{"compound": "CF₄ adsorbate on hydroxylated monoclinic HfO₂(1̄11) with surface densities of 2.3 nm⁻² terminal OH, 2.3 nm⁻² bridging OH and 2.3 nm⁻² H₂O", "system": "adsorbed as the whole molecule, 0.76 per square nanometre", "method": "RPBE-D3//r2SCAN+rVV10", "remark": "not checked against measurements", "adsorbate binding energy Eb (more negative = stronger binding) [eV]": -0.12}